Calculated properties

With r2SCAN, we obtain for KGaS2 [C2/c] a maximum polar LO phonon wavenumber of 397 1/cm.

With r2SCAN, we obtain for BaB4S7 [Pmn21] a maximum polar LO phonon wavenumber of 784 1/cm.

With r2SCAN, we obtain for Ag3NSeO3 [R3c] a maximum polar LO phonon wavenumber of 794 1/cm.

With r2SCAN and r2SCAN+rVV10, we obtain for CdGa4Sb4S [R3m] a maximum polar LO phonon wavenumber of 350 1/cm.

With r2SCAN, we obtain for Rb3NpO4(OH)2·3H2O [C2/c] a maximum polar LO phonon wavenumber of 3653 1/cm.